DFT results

Within PET-OMat-S (machine-learned potential), Cd2SeTe (R3m) (-3% biaxial strain in the (0001) plane) is found to have a strain energy of 13.43 meV per atom and an avg. in-plane stress (+ = tension) of -2.217 GPa. Within PET-OMAD-S (machine-learned potential), NaZn2Al2 (I4/mmm) (+3.6% shear strain between [001] and [110]) is found to have a strain energy of 2.110 meV per atom and a tangential stress of 0.986 GPa.